Relaxed structures from a DFT study of the Se vacancy at the Se core of the 30° Shockley partial in ZnSe (F-43m)

They can include metastable forms and reference structures, such as a clean host or a free molecule. Learned potentials proposed many of the starting structures, and made any amorphous part.

The defect in the dipole's cell (Se287Zn288, charge +2), relaxed in r2SCAN:
575
Lattice="21.4935 -19.6491 0.9503 20.2659 19.6491 -1.1305 0 0 16.0278" pbc="T T T"
Zn 13.328 10.174 -0.452
Zn 27.233 10.248 -0.512
Se 27.226 12.686 -0.465
Se 22.657 6.132 -0.355
Zn 17.988 6.912 -0.357
Zn 24.951 6.973 -0.412
Se 17.977 9.369 -0.384
Se 24.933 9.414 -0.426
Zn 20.292 10.2 -0.377
Se 13.357 12.647 -0.443
Se 20.31 12.654 -0.351
Zn 15.687 13.455 -0.366
Zn 22.622 13.491 -0.377
Zn 22.722 3.688 -0.276
Se 22.663 15.942 -0.305
Zn 18.075 16.755 -0.267
Se 25.247 -0.421 -0.077
Zn 20.639 0.41 -0.086
Zn 27.492 0.466 -0.099
Zn 18.503 -2.875 0.087
Zn 25.432 -2.878 0.113
Se 16.217 -3.731 0.169
Se 30.207 -3.626 0.224
Zn 30.188 -6.129 0.314
Se 13.94 -7.008 0.382
Zn 11.616 -3.516 0.395
Zn 9.268 -6.184 0.571
Zn 32.559 -2.917 0.571
Se 9.264 -3.722 0.659
Se 37.234 -3.729 0.66
Zn 4.707 -2.859 0.779
Se 39.694 -0.433 0.807
Se 4.802 -0.41 0.891
Se 32.772 -0.42 0.859
Zn 37.415 0.41 0.859
Zn 2.526 0.433 0.957
Zn 8.957 0.485 1.027
Se 37.579 2.859 1.063
Zn 5.093 3.687 1.185
Zn 33.08 3.79 1.206
Se 9.803 2.758 1.263
Se 33.062 6.206 1.28
Zn 30.744 0.668 1.401
Zn 7.499 6.91 1.363
Se 30.751 3.034 1.452
Se 12.153 6.011 1.499
Zn 28.407 7.026 1.463
Se 28.403 9.453 1.48
Zn 12.207 3.52 1.575
Se 26.126 6.16 1.588
Zn 14.471 6.873 1.597
Zn 21.479 6.939 1.647
Se 14.486 9.344 1.558
Se 21.458 9.388 1.624
Zn 16.807 10.173 1.616
Zn 23.764 10.22 1.586
Se 16.836 12.637 1.637
Se 23.766 12.665 1.618
Zn 26.071 13.495 1.558
Se 16.93 2.829 1.692
Se 23.894 2.859 1.736
Zn 19.241 3.659 1.725
Zn 26.158 3.725 1.659
Se 19.172 6.11 1.652
Zn 19.157 13.469 1.657
Se 19.209 15.927 1.73
Zn 21.529 16.774 1.712
Se 14.83 -0.459 1.927
Se 21.796 -0.421 1.932
Se 28.707 -0.407 1.93
Zn 17.141 0.383 1.903
Zn 24.074 0.418 1.912
Se 24.24 -16.767 2.102
Zn 19.635 -15.948 2.134
Se 19.648 -3.689 2.107
Se 26.64 -3.67 2.138
Zn 15.037 -2.915 2.135
Zn 21.948 -2.872 2.082
Se 19.697 -13.497 2.212
Se 26.649 -13.502 2.204
Zn 22.017 -12.671 2.183
Se 22.039 -10.215 2.208
Zn 24.358 -9.403 2.214
Se 24.355 -6.941 2.183
Zn 19.705 -6.141 2.185
Zn 26.674 -6.143 2.224
Zn 28.964 -2.894 2.184
Zn 15.124 -12.661 2.305
Se 29.014 -10.258 2.292
Zn 17.421 -9.408 2.263
Se 17.398 -6.963 2.254
Se 31.355 -6.959 2.335
Se 15.109 -10.229 2.356
Zn 31.335 -9.446 2.381
Zn 12.784 -6.237 2.412
Se 12.778 -3.796 2.429
Zn 10.455 -9.403 2.497
Zn 33.691 -6.186 2.505
Se 10.447 -6.969 2.555
Se 33.738 -3.706 2.576
Zn 36.091 -2.909 2.668
Zn 8.106 -2.83 2.707
Se 5.822 -3.718 2.759
Se 36.239 -0.441 2.85
Zn 40.851 0.415 2.823
Zn 5.94 0.384 2.929
Zn 33.996 0.459 2.885
Se 8.168 -0.456 3.009
Se 1.377 -0.416 2.954
Zn 36.475 3.71 3.081
Se 6.249 2.847 3.18
Se 34.149 2.886 3.188
Zn 8.646 3.519 3.323
Zn 31.906 7.019 3.301
Se 8.665 6.03 3.358
Se 11.002 9.357 3.443
Zn 29.552 3.826 3.472
Se 29.585 6.235 3.454
Zn 10.982 6.872 3.484
Zn 27.232 10.252 3.497
Se 27.234 12.685 3.541
Se 13.432 2.79 3.607
Se 15.681 6.098 3.608
Zn 17.997 6.921 3.65
Zn 24.95 6.972 3.595
Se 17.983 9.377 3.622
Se 24.932 9.412 3.582
Zn 13.326 10.172 3.552
Zn 20.297 10.204 3.63
Se 13.356 12.647 3.563
Zn 15.686 13.455 3.64
Zn 22.622 13.492 3.631
Se 20.426 2.852 3.745
Se 27.331 2.891 3.668
Zn 15.737 3.642 3.682
Zn 22.717 3.685 3.73
Se 22.656 6.13 3.652
Se 20.31 12.657 3.656
Se 22.66 15.943 3.704
Zn 18.076 16.755 3.743
Se 11.423 -0.537 3.793
Se 18.311 -0.423 3.92
Se 25.247 -0.42 3.934
Zn 20.602 0.408 3.907
Zn 27.493 0.467 3.91
Zn 13.62 0.333 3.968
Se 20.763 -16.781 4.129
Zn 23.089 -15.943 4.107
Se 23.125 -3.681 4.1
Zn 18.465 -2.871 4.096
Zn 25.433 -2.878 4.122
Se 23.164 -13.488 4.181
Zn 18.562 -12.671 4.226
Zn 25.49 -12.674 4.2
Se 25.525 -10.211 4.219
Zn 20.883 -9.403 4.215
Se 20.867 -6.949 4.193
Se 27.865 -6.936 4.238
Zn 23.179 -6.14 4.181
Se 16.169 -3.691 4.173
Se 30.208 -3.626 4.23
Se 16.244 -13.497 4.299
Se 18.569 -10.223 4.262
Zn 27.853 -9.413 4.276
Zn 16.23 -6.139 4.254
Zn 30.189 -6.128 4.317
Zn 13.95 -9.428 4.373
Se 13.939 -6.994 4.405
Zn 11.541 -2.838 4.407
Se 11.624 -10.202 4.485
Zn 9.278 -6.147 4.579
Zn 32.56 -2.917 4.577
Se 9.263 -3.723 4.658
Se 37.234 -3.728 4.668
Zn 4.705 -2.861 4.784
Se 39.698 -0.433 4.822
Se 4.775 -0.409 4.926
Se 32.774 -0.42 4.866
Zn 37.417 0.408 4.869
Zn 2.508 0.436 4.977
Se 37.581 2.856 5.071
Zn 5.085 3.702 5.165
Zn 33.082 3.795 5.214
Se 33.063 6.212 5.287
Zn 7.497 6.928 5.325
Zn 30.748 0.672 5.408
Se 9.888 2.774 5.372
Se 30.752 3.037 5.46
Se 12.179 6.095 5.51
Zn 28.406 7.029 5.47
Se 28.404 9.455 5.487
Zn 12.193 3.627 5.55
Se 26.125 6.161 5.595
Zn 14.501 6.909 5.599
Se 14.5 9.374 5.566
Se 21.466 9.397 5.631
Zn 16.821 10.19 5.623
Zn 23.771 10.231 5.592
Se 16.844 12.651 5.645
Se 23.778 12.678 5.623
Zn 26.085 13.514 5.556
Zn 10.244 0.296 5.696
Se 16.947 2.851 5.707
Se 23.89 2.859 5.743
Zn 19.249 3.673 5.738
Zn 26.155 3.725 5.665
Se 19.181 6.123 5.661
Zn 21.487 6.948 5.655
Zn 19.165 13.476 5.666
Se 19.216 15.933 5.739
Zn 21.537 16.779 5.723
Se 21.771 -0.418 5.93
Se 28.712 -0.405 5.936
Zn 17.15 0.407 5.912
Zn 24.055 0.416 5.914
Se 14.875 -0.429 5.952
Se 24.235 -16.763 6.104
Zn 19.635 -15.95 6.142
Se 19.63 -3.682 6.109
Se 26.644 -3.669 6.144
Zn 21.933 -2.868 6.087
Se 19.7 -13.499 6.219
Se 26.647 -13.488 6.201
Zn 22.02 -12.672 6.19
Se 22.043 -10.216 6.215
Zn 24.362 -9.404 6.219
Se 24.359 -6.942 6.19
Zn 19.696 -6.134 6.193
Zn 26.677 -6.142 6.229
Zn 14.989 -2.868 6.172
Zn 28.967 -2.893 6.19
Zn 15.122 -12.647 6.316
Se 29.014 -10.245 6.283
Zn 17.417 -9.394 6.269
Se 31.357 -6.955 6.339
Se 17.388 -6.947 6.258
Se 15.105 -10.212 6.372
Zn 31.338 -9.442 6.38
Zn 12.75 -6.156 6.395
Se 12.718 -3.726 6.355
Zn 10.454 -9.395 6.503
Zn 33.693 -6.184 6.512
Se 10.443 -6.964 6.557
Se 33.739 -3.703 6.583
Zn 36.093 -2.907 6.676
Zn 8.143 -2.847 6.689
Se 5.84 -3.694 6.766
Zn 40.857 0.415 6.84
Se 8.206 -0.413 6.897
Se 36.24 -0.44 6.859
Zn 5.962 0.472 6.893
Zn 33.997 0.46 6.892
Se 1.384 -0.413 6.983
Zn 36.477 3.709 7.087
Se 6.259 2.905 7.168
Se 34.15 2.887 7.195
Zn 8.641 3.666 7.279
Se 8.655 6.132 7.348
Zn 31.908 7.028 7.308
Zn 29.552 3.83 7.479
Se 29.588 6.24 7.46
Zn 10.991 6.913 7.492
Se 11.008 9.39 7.454
Zn 27.236 10.261 7.502
Se 27.237 12.697 7.546
Se 13.441 2.845 7.59
Se 15.69 6.12 7.617
Zn 24.952 6.977 7.602
Se 17.991 9.388 7.63
Se 24.937 9.419 7.588
Zn 13.335 10.187 7.562
Zn 20.305 10.213 7.637
Se 13.361 12.659 7.572
Zn 15.692 13.462 7.649
Zn 22.635 13.503 7.637
Se 27.331 2.894 7.673
Zn 15.751 3.667 7.688
Zn 22.72 3.688 7.739
Se 22.66 6.134 7.66
Zn 18.006 6.934 7.658
Se 20.322 12.667 7.663
Se 22.682 15.955 7.712
Se 20.43 2.854 7.756
Zn 18.081 16.757 7.752
Se 11.462 -0.448 7.906
Se 18.303 -0.416 7.941
Se 25.248 -0.42 7.93
Zn 13.7 0.417 7.934
Zn 20.595 0.408 7.92
Zn 27.493 0.469 7.911
Se 20.765 -16.78 8.136
Zn 23.091 -15.942 8.112
Se 23.124 -3.682 8.099
Zn 18.45 -2.863 8.102
Zn 25.432 -2.878 8.125
Se 23.168 -13.487 8.189
Zn 18.565 -12.671 8.23
Zn 25.494 -12.671 8.205
Se 25.528 -10.209 8.226
Zn 20.886 -9.404 8.22
Se 20.869 -6.95 8.193
Se 27.866 -6.932 8.243
Zn 23.181 -6.14 8.185
Se 16.152 -3.682 8.184
Se 30.209 -3.624 8.237
Se 16.247 -13.498 8.302
Se 18.572 -10.222 8.261
Zn 27.854 -9.409 8.275
Zn 16.215 -6.129 8.26
Zn 30.191 -6.126 8.323
Zn 11.544 -2.84 8.339
Zn 13.937 -9.379 8.379
Se 13.907 -6.938 8.401
Se 11.624 -10.192 8.491
Zn 9.283 -6.147 8.576
Zn 32.561 -2.915 8.584
Se 9.277 -3.714 8.656
Se 37.239 -3.723 8.677
Zn 4.729 -2.841 8.786
Se 39.699 -0.431 8.834
Se 4.857 -0.387 8.922
Se 32.771 -0.418 8.872
Zn 9.426 0.404 8.944
Zn 37.418 0.41 8.878
Zn 2.565 0.432 8.987
Se 37.583 2.858 9.078
Zn 5.085 3.707 9.168
Zn 33.081 3.795 9.219
Se 9.79 2.838 9.307
Se 33.063 6.212 9.292
Zn 7.485 6.964 9.335
Zn 30.744 0.672 9.413
Se 30.752 3.037 9.465
Zn 12.159 3.592 9.523
Se 12.159 6.074 9.514
Zn 28.409 7.035 9.476
Se 28.407 9.463 9.493
Se 26.129 6.165 9.602
Zn 14.484 6.897 9.605
Se 14.496 9.367 9.574
Se 21.469 9.4 9.639
Zn 16.818 10.187 9.63
Zn 23.774 10.236 9.598
Se 23.786 12.684 9.631
Zn 26.094 13.522 9.562
Se 16.944 2.849 9.715
Zn 19.25 3.67 9.747
Zn 26.159 3.73 9.672
Se 19.182 6.122 9.669
Zn 21.487 6.951 9.662
Se 16.846 12.65 9.652
Zn 19.168 13.477 9.671
Se 19.224 15.935 9.746
Zn 21.547 16.78 9.728
Se 23.896 2.862 9.75
Se 21.796 -0.421 9.923
Se 28.708 -0.405 9.941
Zn 17.115 0.405 9.928
Zn 24.073 0.419 9.916
Se 14.818 -0.419 9.98
Se 24.242 -16.762 10.109
Zn 19.639 -15.949 10.15
Se 19.636 -3.689 10.102
Se 26.643 -3.669 10.149
Zn 21.938 -2.872 10.088
Se 19.702 -13.499 10.225
Se 26.647 -13.483 10.211
Zn 22.022 -12.672 10.198
Se 22.045 -10.216 10.222
Zn 24.364 -9.404 10.228
Se 17.392 -6.956 10.248
Se 24.359 -6.941 10.196
Zn 19.7 -6.139 10.191
Zn 26.677 -6.143 10.236
Zn 14.969 -2.864 10.177
Zn 28.966 -2.892 10.197
Zn 15.122 -12.648 10.314
Se 29.011 -10.218 10.294
Zn 17.42 -9.401 10.269
Se 31.358 -6.945 10.35
Se 15.106 -10.213 10.356
Zn 31.339 -9.429 10.393
Zn 12.732 -6.087 10.402
Se 12.666 -3.638 10.388
Zn 10.459 -9.386 10.509
Zn 33.695 -6.178 10.52
Se 10.444 -6.951 10.565
Se 33.74 -3.699 10.591
Zn 8.177 -2.87 10.693
Zn 36.093 -2.905 10.683
Se 5.861 -3.681 10.774
Zn 40.874 0.415 10.843
Se 8.313 -0.421 10.926
Se 36.237 -0.438 10.865
Zn 6.03 0.44 10.931
Zn 33.993 0.461 10.898
Se 1.407 -0.411 10.98
Zn 36.476 3.711 11.092
Se 6.242 2.888 11.177
Se 34.15 2.888 11.2
Zn 8.588 3.692 11.264
Zn 31.907 7.023 11.313
Se 8.644 6.149 11.351
Zn 29.552 3.828 11.485
Se 29.586 6.238 11.466
Zn 10.989 6.906 11.498
Se 11.007 9.384 11.462
Zn 27.236 10.26 11.508
Se 13.4 2.807 11.57
Se 15.676 6.094 11.621
Zn 24.954 6.979 11.609
Se 17.985 9.379 11.636
Se 24.937 9.42 11.596
Zn 13.333 10.185 11.569
Zn 20.3 10.208 11.643
Se 13.36 12.656 11.579
Se 27.24 12.697 11.555
Zn 22.633 13.499 11.643
Se 27.332 2.893 11.68
Zn 15.726 3.635 11.688
Zn 22.724 3.691 11.745
Se 22.661 6.136 11.667
Zn 17.993 6.922 11.662
Se 20.32 12.663 11.67
Zn 15.691 13.46 11.655
Se 22.686 15.952 11.72
Se 20.435 2.854 11.763
Zn 18.079 16.757 11.755
Se 18.359 -0.43 11.903
Se 25.248 -0.421 11.941
Zn 13.566 0.372 11.931
Zn 20.638 0.41 11.909
Zn 27.493 0.468 11.92
Se 20.771 -16.78 12.144
Zn 23.098 -15.944 12.12
Se 23.125 -3.682 12.104
Zn 18.462 -2.878 12.096
Zn 25.434 -2.879 12.132
Se 23.17 -13.489 12.198
Zn 18.565 -12.672 12.236
Zn 25.495 -12.673 12.217
Se 25.527 -10.21 12.237
Zn 20.886 -9.404 12.226
Se 20.867 -6.95 12.198
Zn 23.18 -6.141 12.192
Se 16.166 -3.707 12.165
Se 30.208 -3.622 12.245
Se 16.246 -13.496 12.303
Se 18.571 -10.224 12.265
Zn 27.852 -9.405 12.293
Se 27.865 -6.929 12.255
Zn 16.23 -6.151 12.254
Zn 30.19 -6.124 12.335
Zn 13.943 -9.408 12.364
Se 13.922 -6.968 12.362
Zn 11.554 -2.82 12.442
Se 11.623 -10.197 12.496
Zn 9.289 -6.158 12.59
Zn 32.56 -2.915 12.592
Se 9.293 -3.722 12.676
Se 37.238 -3.724 12.682
Zn 4.734 -2.852 12.798
Se 39.697 -0.431 12.829
Se 4.87 -0.398 12.93
Se 32.771 -0.419 12.879
Zn 9.524 0.443 12.896
Zn 37.417 0.411 12.88
Zn 2.572 0.428 12.992
Se 11.679 -0.525 13.075
Se 37.582 2.859 13.083
Zn 5.086 3.695 13.189
Zn 33.08 3.793 13.226
Se 9.762 2.869 13.279
Se 33.062 6.21 13.298
Zn 30.743 0.67 13.421
Zn 7.486 6.949 13.357
Se 30.751 3.036 13.472
Zn 12.129 3.574 13.489
Se 12.159 6.054 13.522
Zn 28.407 7.027 13.483
Se 28.403 9.455 13.499
Se 26.127 6.161 13.608
Zn 14.481 6.889 13.606
Se 14.492 9.357 13.58
Se 21.464 9.397 13.646
Zn 16.813 10.18 13.636
Zn 23.771 10.232 13.606
Se 23.781 12.68 13.639
Zn 26.088 13.516 13.569
Se 16.945 2.833 13.717
Zn 19.248 3.673 13.75
Zn 26.159 3.726 13.679
Se 19.176 6.121 13.674
Zn 21.484 6.948 13.668
Se 16.841 12.643 13.658
Zn 19.162 13.472 13.677
Zn 21.536 16.775 13.731
Se 23.895 2.859 13.757
Se 19.215 15.93 13.75
Se 15.021 -0.487 13.888
Se 21.789 -0.419 13.941
Se 28.708 -0.406 13.95
Zn 17.269 0.393 13.913
Zn 24.07 0.416 13.927
Se 24.243 -16.767 14.122
Se 19.641 -3.689 14.107
Zn 21.942 -2.87 14.094
Zn 19.639 -15.949 14.156
Se 19.7 -13.498 14.232
Se 26.648 -13.495 14.223
Zn 22.021 -12.672 14.205
Se 22.042 -10.216 14.229
Zn 24.362 -9.405 14.237
Se 24.357 -6.942 14.205
Zn 19.701 -6.141 14.199
Zn 26.676 -6.145 14.248
Se 26.642 -3.671 14.159
Zn 15.069 -2.915 14.21
Zn 28.965 -2.893 14.205
Zn 15.122 -12.652 14.319
Se 29.01 -10.23 14.309
Zn 17.42 -9.408 14.274
Se 17.393 -6.962 14.255
Se 15.104 -10.218 14.358
Zn 31.339 -9.438 14.404
Se 31.356 -6.952 14.358
Zn 12.791 -6.24 14.402
Se 12.782 -3.8 14.376
Zn 10.456 -9.406 14.519
Zn 33.693 -6.183 14.528
Se 10.452 -6.97 14.577
Se 33.738 -3.702 14.597
Zn 8.17 -2.868 14.686
Zn 36.092 -2.907 14.689
Se 5.861 -3.687 14.79
Zn 40.858 0.417 14.841
Se 8.325 -0.415 14.901
Se 36.238 -0.439 14.87
Zn 33.994 0.459 14.905
Se 1.386 -0.415 14.969
Zn 6.013 0.415 14.958
Zn 36.475 3.71 15.098
Se 6.247 2.869 15.197
Se 34.149 2.886 15.208
Zn 8.602 3.659 15.295
Zn 31.906 7.015 15.322
Se 8.648 6.116 15.372
Zn 29.552 3.824 15.492
Se 29.585 6.234 15.474
Zn 10.988 6.883 15.51
Se 11.005 9.364 15.471
Se 13.381 2.761 15.584
Se 15.665 6.085 15.628
Se 27.331 2.891 15.688
Zn 15.728 3.637 15.69
Se 20.433 2.852 15.767
Zn 14.15 0.499 15.851
Se 18.358 -0.428 15.964
Zn 23.096 -15.944 16.132
Se 23.123 -3.681 16.114
Se 20.768 -16.78 16.151
Se 23.168 -13.489 16.205
Zn 18.562 -12.672 16.243
Zn 25.496 -12.678 16.229
Se 25.526 -10.215 16.245
Zn 20.882 -9.404 16.233
Se 20.865 -6.949 16.207
Zn 23.178 -6.14 16.2
Se 16.243 -13.497 16.311
Se 18.567 -10.223 16.276
Zn 27.854 -9.419 16.31
Se 27.864 -6.94 16.265
Zn 16.241 -6.18 16.274
Zn 13.952 -9.441 16.386
Se 11.624 -10.207 16.506
